First-principles data

[r2SCAN+rVV10] tetragonal (P42/nmc) ZrO2 with Al on 3.12% of the cation sites and F on 1.56% of the anion sites, stress-free, one quasi-random Zr31AlO63F cell: effective CN of F = 1.1, mean bond distance of F to its bonded neighbours = 1.920 angstrom